Calculated properties

ordered Cd₀.₅Hg₀.₅S (100) surface in Pna2₁, 3.6 Å thick film by GGA-PBEsol -> electron affinity 4.14 eV